First-principles data

* As1 In2 N1 in P$\bar{4}$m2, tetragonal: TPSS (remark: doubtful) electronic density of states near the Fermi level (within about 0.2 eV) 0.138 states/eV per atom
* YSc2In2N5 in R3m: PET-OMat-S (machine-learned potential) cell volume per atom 13 Å³/atom